Calculated properties

In2 La1 Ni1 (Cmmm, #65), shear strain of +0.75% between the [001] and [100] directions by PBEsol => DOS near EF (about ±0.2 eV) 0.710 states/eV per atom, strain energy per atom 0.123 meV per atom, shear stress 0.221 GPa
ordered Ge0.5Sn0.5MoTe3 (R3, #146) by LDA => DOS near EF (about ±0.2 eV) 1.298 states/eV per atom, highest spin moment of any atom 0.000 μ_B